Simulation summary

Within r2SCAN meta-GGA, a neutral Ga vacancy (V$_\text{Ga}$) (5-fold site) in Y$_2$AuCu$_4$Ga$_3$ [P$\bar{4}$m2, No. 115] (30-site supercell, all Δμ = 0 relative to the elemental phases) is found to have a formation energy of 1.46 eV.
The (11-20) surface of ScZrSnC [P63mc] (8.3 Å film) was studied in r2SCAN meta-GGA, where its work function equals 3.30 eV.
A neutral Pd vacancy (site 3 of 3) in Ca6Pd5Ag [Cmmm] (36-atom cell) was studied in optB88-vdW, where its density of states within about 0.4 eV of the Fermi level equals 0.367 states/eV per atom.
the (001) Al$_{12}$Si surface [Im$\bar{3}$, No. 204] (film 7.6 angstroms in thickness) was studied in r2SCAN+D3(BJ), where its surface energy equals 1.12 J/m².
Within r2SCAN meta-GGA, a substitutional W impurity at the Ta site (W$_\text{Ta}$) (site 2 of 2) in ZrTa$_4$C$_5$ [I4/mmm, No. 139] (1-in-20 replacement) is found to have a lattice constant a of 3.186 Å, a lattice constant c of 22.50 Å, a mean distance from the doped site to its 6 nearest neighbours of 2.249 Å and a change in volume per atom of -0.199 %.
A neutral Ta vacancy (V$_\text{Ta}$) in Ta$_2$RuCo$_3$ [P6$_3$/mmc, No. 194] (periodic cell with 36 atoms) was studied in GGA-PBEsol, where its density of states within about 0.4 eV of the Fermi level equals 1.177 states/eV per atom, its net spin moment of the cell equals 0.000 μB, its largest spin moment on one atom equals 0.000 μB and its spin polarisation near the Fermi level equals -0.11 %.
CuMn$_5$S$_8$ [I$\bar{4}$m2, No. 119] was studied in PBEsol+DMFT, where its largest lasting moment of a d shell in the paramagnet equals 3.748 μB and its largest instantaneous moment of a d shell equals 3.894 μB.
Within r2SCAN meta-GGA, Nb$_6$MoRu [I4/mmm, No. 139] is found to have a density of states within about 0.2 eV of the Fermi level of 0.620 states/eV per atom.
Within HSE06+D3, neutral In on the Al site (In$_\text{Al}$) (site 3 of 3) in InGa$_4$Al$_3$Se$_8$ [P3m1, No. 156] (periodic cell with 64 atoms) is found to have a mean outward shift of the defect site's first shell of neighbours of 0.135 Å and a largest shift of a host atom of 0.276 Å.
A substitutional Ti impurity at the Sc site (Ti$_\text{Sc}$) in ScGaAlN$_3$ [P3m1, No. 156] (1-in-4 replacement) was studied in DFT-LDA (remark: doubtful), where its net spin moment of the cell equals 0.000 μB and its largest spin moment on one atom equals 0.000 μB.
Within PET-OMat-S (machine-learned potential), Sc$_5$Sb$_3$PSe [Cm, No. 8] is found to have a bulk modulus of 71 GPa.
Hf$_2$ZnSi [P2$_1$/m, No. 11] was studied in BEEF-vdW (remark: doubtful: it includes the strain energy of another functional's geometry), where its formation energy equals -0.50 eV per atom.
Within r2SCAN meta-GGA, the (0001) surface of YBiO3 [R-3] (9.8 Å film) is found to have a surface energy of 0.92 J/m².
the (0001) Mg$_4$In$_3$ surface [P6$_3$/m, No. 176] (film 7.9 angstroms in thickness) was studied in DFT-LDA, where its work function equals 3.71 eV.
Within SevenNet-0 (machine-learned potential), CoNiAuCuN [Pmmm, No. 47] is found to have an energy of mixing from Ni2AuCuN and Co2AuCuN in the P4/mmm structure of -3.652 meV/atom.
Within HSE06 hybrid DFT, neutral Al on the Sb site (Al$_\text{Sb}$) (site 2 of 2) in Ga$_5$AlN$_3$Sb$_3$ [Cm, No. 8] (periodic cell with 36 atoms) is found to have a mean outward shift of the defect site's first shell of neighbours of 0.066 Å and a largest shift of a host atom of 0.602 Å.